First-principles data

## Fe₂Pt₃Ni₂ [Cm], (010) plane strained biaxially by -3%
DFT (PBEsol) results
longest distance from Fe to its first shell of neighbours: 2.757 Å
strain normal to the (010) plane: 3.163 %

## Ti₁₂FeCo₃ [C2/m], (001) plane strained biaxially by -2%
DFT (r2SCAN) results
longest distance from Fe to its first shell of neighbours: 2.727 Å
strain normal to the (001) plane: 1.903 %

## Fe6CoNi5 [P2/m], at 3 GPa
DFT (PBEsol) results
longest distance from Fe to its first shell of neighbours: 2.481 Å
change in volume: -1.466 %

## Cr₃Fe [Cmcm], (001) plane strained biaxially by -1.6%
DFT (r2SCAN) results
longest distance from Fe to its first shell of neighbours: 2.830 Å
strain normal to the (001) plane: -1.613 %

## FeCuSi [Cmcm], at p = 8 GPa
DFT (PBEsol) results
longest distance from Fe to its first shell of neighbours: 2.561 Å
change in volume: -3.832 %

## FeCo₃Pd [P1̄], +1% uniaxial deformation along [010]
DFT (PBEsol) results
longest distance from Fe to its first shell of neighbours: 2.668 Å
mean transverse strain: -0.323 %

## Fe₆Co₂Pt₃Ni [Amm2]
DFT (PBEsol) results
longest distance from Fe to its first shell of neighbours: 2.850 Å

## Fe2CoB2 [Immm], at 10 GPa
DFT (PBEsol) results
longest distance from Fe to its first shell of neighbours: 2.696 Å
change in volume: -3.363 %

## Fe₃Ni [Immm], at p = 2 GPa
DFT (PBEsol) results
longest distance from Fe to its first shell of neighbours: 2.876 Å
change in volume: -0.991 %

## Fe₃CoPt₂Ni₂ [Pmmm]
DFT (PBEsol) results
longest distance from Fe to its first shell of neighbours: 2.590 Å

## NaFeF3 [Cmcm], -1% uniaxial strain along [010]
DFT (PBEsol) results
longest distance from Fe to its first shell of neighbours: 2.087 Å
mean transverse strain: 0.385 %

## FeCoPtNi [Pmmm], (001) plane strained biaxially by -0.5%
DFT (PBEsol) results
longest distance from Fe to its first shell of neighbours: 2.579 Å
strain normal to the (001) plane: 0.510 %

## rokühnite (H₄FeO₂Cl₂), -1.5% uniaxial deformation along [001]
DFT (r2SCAN) results
longest distance from Fe to its first shell of neighbours: 2.076 Å
mean transverse strain: 0.341 %

## triiron boride (Fe₃B) [Pnma]
DFT (PBEsol) results
longest distance from Fe to its first shell of neighbours: 2.104 Å

## FeNb₂S₆ [Cm], -1.6% uniaxial deformation along [010]
HSE06+D3 results
longest distance from Fe to its first shell of neighbours: 2.305 Å
mean transverse strain: 0.390 %

## C₅FeS₅ [C2/c], at p = 4 GPa
r2SCAN+rVV10 results
longest distance from Fe to its first shell of neighbours: 1.778 Å
change in volume: -20.59 %